Formula & Symmetry & System & Functional & Remark & Result \\
\hline
gas-phase dissociation S(OH)(OiPr)⁺ → S(OiPr) + OH⁺ & - & - & ωB97M-V//ωB97X-D3(BJ) & not checked against measurements & 0 K dissociation energy 8.00 eV \\
tetragonal Al$_{2}$BaGe$_{2}$ & #139 & cell and coordinates from the r²SCAN meta-GGA & r2SCAN + Boltzmann transport with a constant mean free path & not checked against measurements & orbital magnetoresistance with the field perpendicular to the current (three-axis average, field × mean free path = 100 T nm) 3.4 %; orbital magnetoresistance with the field perpendicular to the current (three-axis average, field × mean free path = 1000 T nm) 93 %; orbital magnetoresistance with field parallel to current (average of three axes, B times mean free path = 100 T nm) 0.66 %; orbital magnetoresistance with field parallel to current (average of three axes, B times mean free path = 1000 T nm) 9.5 % \\
gallium monoarsenide & #216 & periodically ordered alloy containing 1 Y_Ga per 8 Ga lattice sites, neutral Ga$_{7}$YAs$_{8}$ supercell, space group F-43m & RPBE & - & mean lattice parameter ⟨a⟩ (host-cell basis) 5.925 Å \\
aluminium nitride & #186 & periodically ordered alloy containing 1 P_N per 8 N lattice sites, wurtzite, charge-neutral Al$_{8}$N$_{7}$P supercell, space group P3m1, (10-10)[-12-10] shear, other stress components relaxed & DFT-r2SCAN & - & strain along the plane normal under 21% shear 2.9 % \\
polar o-HfO$_{2}$ with 3.12% of the cations replaced by Ca and 1.56% of the O sites left vacant as compensation & - & (001) film, 0% biaxial strain, Hf$_{31}$CaO$_{63}$ SQS cell, homogeneous polarization switching via Pbcm with O crossing the cation planes & DFT (LDA) & not checked against measurements & ferroelectric switching energy barrier 167.2 meV per formula unit; end-point energy difference of the switching path (final minus initial) at fixed dopant arrangement -0.1 meV per formula unit; spontaneous polarization P$_{s}$ (half the switched charge along c) 66.1 μC/cm2 \\
near-interface dangling-bond defect on a C atom bonded to three Si atoms, in SiO$_{2}$ on the polar (0001)/(000-1) surfaces of 4H-SiC & - & 0.8 Å into the 4H-SiC from interface 2, the C face, (000-1), of 4H-SiC against SiO2, total charge +1, reaction: C-H + H in a bond of the channel → bare C + H2 & HISS & one path at one site in one model; an end point may not be fully relaxed; more than one step, with one saddle converged; the same calculation in HSE06 missed its lab check & energy of the transition state relative to the neutral dangling bond alone, H2 in the gas and a hole at the valence edge of 4H-SiC 0.46 eV \\
h-BN-like AlN with 27.1% Sc substitution on the cation sublattice, layers constrained to be planar & - & in-plane lattice fixed to that of wurtzite (0001) at 0% biaxial strain, one Al$_{35}$Sc$_{13}$N$_{48}$ special quasirandom structure & HSE06 on r2SCAN+rVV10 geometries & not checked against measurements & valence-band maximum (VBM) position vs. that of the WZ film, with energies lined up at the anions 1.52 eV; conduction-band minimum (CBM) position vs. that of the WZ film, with energies lined up at the anions -0.51 eV \\
the gas-phase dissociation GaMe2Ph → GaMe2 + Ph & - & - & PBE0-D3(BJ)//ωB97X-D3(BJ) & not checked against measurements & energy required to break the bond at T = 0 K 3.61 eV \\
monoclinic hafnium(IV) oxide & #14 & As at the Hf position, total magnetic moment 0 μB for q = -3 and 1 μB for q = -4 & DFT-HSE06 & one charge is never the lowest (negative U); the same atoms are lower as another defect; it has rearranged away from the named sites & mass-weighted structural difference ΔQ = (Σ m$_{i}$ ΔR_i²)^½ between charge states -3 and -4 12.00 amu^½ Å; largest single-atom relaxation between charge states -3 and -4 1.30 Å \\
atomic Cl adsorbed on bare Ir(111) & - & coverage 0.98 per nm² & r2SCAN+rVV10 & - & Q$_{Bader}$(adsorbate), net -0.36 e; ΔΦ -0.20 eV; size of the Hirshfeld-partitioned spin moment on the adsorbed species 0.00 Bohr magnetons \\
bare Rh(111) & - & C atom (bonded to 3 F, and to Rh of the surface) of intact adsorbed CF3, coverage 1.01 per nm² & RPBE ΔSCF on r2SCAN+rVV10 geometries & not checked against measurements & ΔE$_{B}$(C 1s) relative to C bound to 4 H in CH$_{4}$(g), with the adsorbate-free work function φ added to the Fermi-referenced E$_{B}$ 3.21 eV \\
gaseous In(vinyl)3 & - & name: trivinylindium & ωB97X-D3(BJ) & - & charge on the In atom from Hirshfeld population analysis (HPA) 0.57 e; Hirshfeld charge on each vinyl ligand -0.19 e \\